Simulation summary

When a Ga atom (bonded to 5 O; 3.98 Å from the defect) at an O vacancy holding two H (charge +2; as one H on metal and a hydroxyl; the missing O was bonded to 3 In; nearest metals In at 2.0 Å, In at 2.2 Å, In at 2.2 Å, Ga at 3.0 Å and Zn at 3.1 Å) in amorphous oxide with a metal composition of In:Ga:Zn = 4:2:3 is calculated with HSE06 on r2SCAN geometries (remark: such values missed their lab check; a learned potential made the glass), the nuclear quadrupole coupling constant C_Q of ⁷¹Ga is 15.9 MHz. When gaseous W(O)H2 (name: dihydridooxotungsten) is calculated with binary-encounter-Bethe (BEB) theory on Hartree-Fock orbitals with an ωB97M-V threshold (remark: not checked against measurements; Hartree-Fock's electronic state may differ from DFT's), the peak electron-impact TICS is 6.80 Å² and the energy of the electron-impact ionisation cross-section maximum is 76 eV. When the gas-phase dissociative electron attachment e⁻ + Mo(NtBu)H2 → Mo(NtBu)H + H⁻ is calculated with ωB97M-V//ωB97X-D3(BJ) (remark: not checked against measurements), the thermochemical threshold Eth(0 K) is 2.08 eV. When gaseous TaMe4 is calculated with ωB97M-V//PBE0-D3(BJ), the ground-state spin multiplicity (2S+1) is 2.